{"compound": "Ta lattice diffusion in face-centred cubic Rh", "method": "r2SCAN", "remark": "this method missed its lab check", "diffusion barrier of the Ta_RhV_Rh pair [eV]": 2.01}